| Crystal | Symmetry | Case | Method | Overall reaction energy, normalized per atom removed [eV] |
|---|---|---|---|---|
| ScF3 in its bulk form | Pm-3m | etch reaction ScF3(s) + 2 HCOOH(g) → ScF(HCOO)2(g) + 2 HF(g) | r2SCAN+rVV10 | 3.29 |